{"formula": "ordered In0.5Ga0.5O", "case": "nanosheet", "xc": "PBEsol", "calculated smallest direct gap [eV]": 1.600}